r2SCAN+rVV10 run on otherwise passivated Si(001)-(2×1):H surface, reaction F* + H* → HF(g) (recombinative desorption) at the two atoms of one dimer (Si-F and Si-H), periodic cell with a 2.36 nm² cross section (remark: the saddle may be that of another motion) finished: zero-point correction to the activation barrier = 0.00 eV
r2SCAN+rVV10 run on NH2/NH-terminated β-Si3N4(0001) (6.0 NH2 nm⁻², 6.0 NH nm⁻²), reaction N-SiH2(NEt2)* + NH3 → N-SiH2(NH2)* + HNEt2 (co-reactant's ligand exchange; following N-H* + SiH2(NEt2)2 → N-SiH2(NEt2)* + HNEt2; the grafted Si is bonded to one NH of the surface), 1.50 nm² slab cell finished: ZPE correction to the activation barrier, relative to the adsorbed state = -0.10 eV, ZPE correction to the transition state energy, referenced to the separated reactants = -0.01 eV, zero-point vibrational contribution to ΔE_ads in the pre-reaction state = 0.09 eV, zero-point vibrational energy (ZPVE) correction to the reaction energy between separated reactants and separated products = 0.06 eV